| compound | space group | theory | computed smallest direct band-gap energy E<sub>g</sub>,dir [eV] |
|---|---|---|---|
| Cd2TeS | I-42d | r2SCAN+rVV10 | 1.18 |